Computed values

According to DFT (PBEsol), Re substituting for Fe in K2FeC4O4 (Fddd) (1 in 4) has a net spin magnetization integrated over the cell of 0.996 μ_B and a maximum site-projected spin moment of 0.043 μ_B.
According to DFT (PBEsol), Li substituting for Ge in MgLa2GeO6 (R-3) (1 in 4) has a net spin magnetization integrated over the cell of 3 μ_B and a maximum site-projected spin moment of 0.279 μ_B.
At the DFT (r2SCAN) level, Nb-site Ga in ferroelectric lithium metaniobate (1 in every 8 substituted) shows a net spin magnetization integrated over the cell of 2 μ_B and a maximum site-projected spin moment of 0.509 μ_B.
At the vdW-DF-cx level, a neutral missing Sb atom (site 4 of 4) in Al₈PAs₃Sb₄ (No. 6) (32-atom simulation cell) (remark: doubtful) shows a net spin magnetization integrated over the cell of 0.333 μ_B and a maximum site-projected spin moment of 0.024 μ_B.